First-principles data

Crystal & Symmetry & Case & Theory & Work function φ [eV] \\
\hline
YIrO5 & C2/c & (001) surface, ending in half a plane of YO over O & DFT (r2SCAN) & 5.38 \\